Q: What does GGA-PBEsol give for WMo2N3 (C2/m) (+3% biaxial strain in the (001) plane)?
A: The atomic volume is 10.3 Å³ per atom.

Q: What does GGA-PBE give for orthorhombic Cr$_{4}$Tl$_{13}$Si$_{4}$ (Imm2, #44)?
A: The length of lattice vector a is 9.031 Å, the b-axis lattice constant is 9.033 Å and the cell parameter along the c axis is 12.79 Å.

Q: What does GGA-PBE give for tetragonal ordered Ta$_{0.6}$Nb$_{0.4}$C (I4/mmm, #139)?
A: The calculated band gap E$_{g}$ is 0.00 eV.

Task: estimate the GGA-PBEsol result for cubic SrZn$_{2}$ (Fd$\bar{3}$m, #227).
Answer: ΔE$_{f}$ -0.15 eV/atom